Calculated properties

| Compound | Space group | Theory | net magnetic moment μ [μ_B/atom] | measured |
|---|---|---|---|---|
| L12 Fe₃Pt | Pm-3m | DFT-r2SCAN | 2.32 | saturation moment per atom 2.2 μB (Cu3Au (L1_2) type, ordered, extrapolated to 0 K, magnetization) |